DFT results

Formula & Space group & Case & Method & Remark & Result \\
\hline
Sn$_2$MgSrSe$_4$ & Cmmm & -1.5% (100) biaxial strain & r²SCAN & - & lattice constant a 8.523 angstrom; unit cell dimension b 11.72 angstrom; length of lattice vector c 4.148 angstrom; density ρ 5.332 g cm⁻³; nearest-neighbor distance averaged over all atoms 2.873 angstrom; shortest Sn–neighbor distance in the first coordination shell 2.936 angstrom \\
Ni$_2$BaSi & P6$_3$/mmc & - & r²SCAN & - & density of states within about 0.2 eV of the Fermi energy 0.702 states/eV per atom; polycrystalline shear modulus in the Voigt-Reuss-Hill approximation 30.47 GPa; Young's modulus (Voigt–Reuss–Hill average) 81.23 GPa; second-order elastic constant C$_{11}$ 173.5 GPa; second-order elastic constant C$_{12}$ 67.75 GPa; second-order elastic constant C$_{13}$ 34.71 GPa \\
silver tetracyanoborate (AgBC$_4$N$_4$) & P$\bar{4}$3m & - & HSE03 & - & strong-absorption onset (α = 10 μm⁻¹) 5.782 eV; reflectance (589 nm) 5.417 %; real part of the complex refractive index at 589 nm 1.607; extinction coefficient κ (λ = 589 nm) 0.000; real part of the complex refractive index at 193 nm 1.732; extinction coefficient κ (λ = 193 nm) 0.657 \\
Ni$_3$Co$_4$Ir & P3m1 & - & HSE & - & theoretical electronic band gap 0.00 eV \\
Zn$_4$Mg$_2$Se$_5$Te & Cm & +1% (100) biaxial strain & PET-OMAD-S (machine-learned potential) & - & atomic volume 24.9 Å³/atom \\
C$_{12}$H$_6$Se$_6$ & C2/c & under an applied pressure of 8 GPa & r2SCAN+D3(BJ) & - & frequency of the lowest Γ-point optical mode (negative values denote imaginary frequencies) 57.68 cm-1 \\
MoZr$_2$Mg & P4/mmm & +2.25% uniaxial strain parallel to [001] & PET-MAD-S 1.6 (machine-learned potential) & - & atomic volume 21.3 Å³/atom \\
Al$_3$InPAs$_3$ & Pmm2 & -0.8% uniaxial strain parallel to [001] & HSE & - & lattice constant a 4.056 angstrom; unit cell dimension b 4.057 angstrom; length of lattice vector c 11.38 angstrom; density ρ 4.004 g cm⁻³; nearest-neighbor distance averaged over all atoms 2.454 angstrom; shortest In–neighbor distance in the first coordination shell 2.596 angstrom \\
Ga$_4$CdAs$_4$Se & R3m & - & GGA-PBEsol & doubtful: the gap is so narrow that the bands may be inverted & CBM effective mass 0.02 m0 \\
BiPtMgLi & F$\bar{4}$3m & - & HSE & - & bulk elastic modulus 83 GPa \\
CuCo$_6$Ti$_5$ & Immm & -1.5% uniaxial strain parallel to [001] & EAM (force field) & doubtful: it relaxed to a cell whose proportions differ from the given one's by over 8% & atomic volume 13.7 Å³/atom \\
Zr2Ni4GaSb & P-3m1 & -1% uniaxial strain along [1-100] & HSE & - & density of states within about 0.2 eV of the Fermi energy 0.402 states/eV per atom; ΔE vs. the undeformed cell 0.907 meV/atom; longitudinal stress in uniaxial tension (+) or compression (−) -2.035 GPa \\